First-principles data

At the HSE06 on r2SCAN+rVV10 geometries level, an m-ZrO<sub>2</sub> (110) slab in vacuum (P21/c, 8 cation layers) (at +1.5% biaxial strain, bare) (remark: not checked against measurements; the k-mesh can miss a band edge) shows an electron affinity (EA) based on the bulk conduction band edge, averaged over the top and bottom surfaces of 1.51 eV.
At the one-shot HSE06 on r2SCAN+rVV10 orbitals and geometries level, an isolated slab with 8 metal-atom layers built from bulk ferroelectric Pca21 Hf<sub>0.5</sub>Zr<sub>0.5</sub>O<sub>2</sub> in the (110) orientation (polar axis c, Hf and Zr in alternate planes, with 3 HF taken up on each face per 37 Å² cell) (remark: not checked against measurements; sensitive to the arrangement of H; the k-mesh can miss a band edge) shows an electron affinity (EA) based on the bulk conduction band edge, averaged over the top and bottom surfaces of 2.83 eV.